Calculations on an N dangling-bond defect (two Si back bonds) near the nitrogen-incorporated SiO2/Si(001) interface (1.9 Å into the amorphous SiO2 from interface 2, total charge 0, reaction: N• + H2 → N-H + H) with HISS (remark: one path at one site in one model; the released atom ends up bonded, not free; not checked against measurements) yield an energy of the transition state relative to the neutral dangling bond alone and H2 in the gas of 0.62 eV and a reaction energy from separated reactants to separated products of -0.70 eV.

Calculations on the •Ga≡N3 defect near the HfO2/GaN(0001) interface (0.7 Å into the GaN from interface 1, the Ga face, (0001), of GaN against HfO2, total charge 0, reaction: Ga• + H2 → Ga-H + H) with RPBE (remark: one path at one site in one model; the released atom ends up bonded, not free; a doubtful saddle; no saddle lies above both ends; not checked against measurements) yield an energy of the transition state relative to the neutral dangling bond alone and H2 in the gas of 1.56 eV.

Calculations on a threefold-coordinated Si with two C and one N neighbours and an unpaired dangling bond, near the nitrided SiO2/4H-SiC(11-20) interface (0.6 Å into the 4H-SiC from interface 2, total charge 0, reaction: Si• + H2 → Si-H + H) with HSE06 (remark: one path at one site in one model; a doubtful saddle; no saddle lies above both ends; this method missed its lab check) yield an energy of the transition state relative to the neutral dangling bond alone and H2 in the gas of 0.93 eV.

With LC-ωPBE, we obtain for a three-Ga-backed N dangling-bond trap near Si3N4 on polar-face GaN (0.9 Å into the GaN from interface 2, the N face, (000-1), of GaN against Si3N4, total charge 0, reaction: N• + H2 → N-H + H) (remark: one path at one site in one model; the released atom ends up bonded, not free; not checked against measurements) an energy of the transition state relative to the neutral dangling bond alone and H2 in the gas of 0.86 eV, an energy of the final state relative to the neutral dangling bond alone and H2 in the gas of -0.36 eV and a reaction energy from separated reactants to separated products of -0.37 eV.

Calculations on the •Ga≡N3 defect near the SiO2/GaN(1-100) interface (0.7 Å into the GaN from interface 2, total charge 0, reaction: Ga• + H2 → Ga-H + H) with HISS (remark: one path at one site in one model; a doubtful saddle; no saddle lies above both ends; not checked against measurements) yield an energy of the transition state relative to the neutral dangling bond alone and H2 in the gas of 1.18 eV.

Calculations on a near-interface Si dangling bond with three O back-bonds at SiO2/Si-strained Si0.75Ge0.25(110) (4.3 Å into the amorphous SiO2 from interface 2, total charge 0, reaction: Si• + H2 → Si-H + H) with HISS (remark: one path at one site in one model; the same calculation in HSE06 missed its lab check) yield an energy of the transition state relative to the neutral dangling bond alone and H2 in the gas of 0.58 eV and a reaction energy from separated reactants to separated products of 0.20 eV.

Calculations on an Si2=N• dangling bond near the Si3N4/polar Al0.25Ga0.75N interfaces (3.3 Å into the amorphous Si3N4 from interface 2, the N face, (000-1), of Al0.25Ga0.75N against Si3N4, total charge 0, reaction: N• + H2 → N-H + H) with r²SCAN (remark: one path at one site in one model; the released atom ends up bonded, not free; more than one step, with one saddle converged; not checked against measurements) yield an energy of the transition state relative to the neutral dangling bond alone and H2 in the gas of 0.97 eV.

Calculations on a Si₂Ge≡Ge• centre near the SiO2/relaxed Si0.5Ge0.5(001) interface (0.5 Å into the Si0.5Ge0.5 from interface 2, total charge 0, reaction: Ge• + H2 → Ge-H + H) with r²SCAN (remark: one path at one site in one model; the released atom ends up bonded, not free; more than one step, with one saddle converged; the same calculation in HSE06 missed its lab check) yield an energy of the transition state relative to the neutral dangling bond alone and H2 in the gas of 1.45 eV.